YZrB4 (P6/mmm), (0001) surface; r2SCAN; γ_surf: 2.84 J/m^2
Mg5NiO6 (Amm2); r2SCAN+U; magnetic moment: 0.00 μB per atom
Ba8Sr8Ca7GdTaMo7O48 (P1); r2SCAN; D_calc: 5.56 g cm⁻³; ΔE vs. competing phases: 13 meV atom⁻¹; cohesive energy: 5.90 eV/atom
Y2(CN2)3 (C2/m); HSE06; formation enthalpy: -0.82 eV/atom
HgCdSeS (R3m); the study of doping limits (r2SCAN+rVV10, against HSE06's band edges); n-type Fermi-level pinning position below the conduction band edge: -0.60 eV; EF − EV at the p-type doping limit: -0.29 eV
Ra2Ba2O(O2)3 (P4/nmm), (001) surface; G₀W₀@r2SCAN, with the vacuum from r2SCAN; G0W0 ionization potential: 4.83 eV; electron affinity χ at the G_0W_0 level: 1.03 eV
Cu2CdAl3PS5 (P-4); r2SCAN; mean atomic volume: 19.7 A^3/atom
Sm2Te3O12 (P-3m1); r2SCAN (remark: 4f moments left out); magnetic moment: 0.00 μB per atom
Ta5SbSe3 (Cm); r2SCAN+rVV10; magnetic moment: 0.00 μB per atom
HgZn3Se4 (P-43m); r2SCAN+rVV10; D_calc: 6.18 g cm⁻³; ΔE vs. competing phases: 20 meV atom⁻¹; cohesive energy: 2.74 eV/atom
NaAgMoO4 (Imma); HSE06; calculated Eg (direct): 3.97 eV; calculated band gap in the presence of spin-orbit coupling: 3.74 eV
CaSnSeS (R3m); r2SCAN+rVV10; mean atomic volume: 25.4 A^3/atom
Mg3Se2I2 (R-3m); r2SCAN; D_calc: 4.31 g cm⁻³; ΔE vs. competing phases: 31 meV atom⁻¹; cohesive energy: 3.15 eV/atom
CaAs2O6 (P-31m); r2SCAN+rVV10; incompressibility: 138 GPa
Li2PrAlO4(001) surface (I-42m); LDA (remark: 4f levels left out); ionization potential: 4.99 eV
Cs4ZnSe3 (P2_1/m); r2SCAN+rVV10; magnetic moment: 0.00 μB per atom
CuAu-ordered InAlAs2 (P-4m2); HSE06; calculated Eg: 1.47 eV
Ti2NbAu2B4 (C2/m); r2SCAN; magnetic moment: 0.00 μB per atom
IrHgIn2 (P4_2/mnm); r2SCAN+rVV10; elastic shear modulus: 54 GPa; Young modulus: 138 GPa
V2WO8 (Cmcm); r2SCAN+rVV10; calculated Eg: 1.45 eV
Na9Li3BiNb3O16 (R3m), neutral vacancy on the O sublattice, O-rich regime; r2SCAN; formation energy E_f: 1.84 eV
KTb3Ni8As8 (P4/mmm); r2SCAN (remark: 4f levels left out); calculated Eg: 0.00 eV
Mg4Se3S (P-6m2); r2SCAN+rVV10; D_calc: 3.87 g cm⁻³; ΔE vs. competing phases: 29 meV atom⁻¹; cohesive energy: 3.81 eV/atom
AuZn4 (I4/m); r2SCAN+rVV10; formation enthalpy: -0.10 eV/atom